Simulation summary

vdW-DF-cx gives Bi1 Pt4 Sb7 (space group R3) a density of electronic states g(E) within roughly 0.4 eV on either side of the Fermi level of 0.213 states/eV per atom.
GGA-PBE gives Sb substituting for Ge in A15 Nb3Ge (space group Pm-3n) (12.5% Sb) (remark: doubtful) a density of electronic states g(E) within roughly 0.4 eV on either side of the Fermi level of 0.953 states/eV per atom.
GGA-PBEsol predicts that Ag1 Cu2 Ni1 (space group P3m1) has a density of electronic states g(E) within roughly 0.4 eV on either side of the Fermi level of 0.677 states/eV per atom.
DFT-LDA predicts that B2 CoAl (space group Pm-3m) (remark: doubtful) has a density of electronic states g(E) within roughly 0.4 eV on either side of the Fermi level of 0.441 states/eV per atom.
r²SCAN predicts that a neutral C interstitial defect in Ge2 Hf1 Si2 Ti1 (space group F222) (36-atom supercell) has a density of electronic states g(E) within roughly 0.4 eV on either side of the Fermi level of 0.323 states/eV per atom.
rSCAN predicts that Mo1 N1 (space group P6$_3$/mmc) has a density of electronic states g(E) within roughly 0.4 eV on either side of the Fermi level of 0.385 states/eV per atom.
GGA-PBEsol gives Ni2 Sb1 Te2(11$\bar{2}$0) (space group P6$_3$/mmc) (t$_{film}$ = 5.8 Å) a density of electronic states g(E) within roughly 0.4 eV on either side of the Fermi level of 0.847 states/eV per atom.
r²SCAN predicts that a neutral Au monovacancy in Au2 Na1 (space group I4$_1$/amd) ((001)-oriented, in-plane biaxial strain of -0.5%, supercell size 24 atoms) has a density of electronic states g(E) within roughly 0.4 eV on either side of the Fermi level of 0.257 states/eV per atom.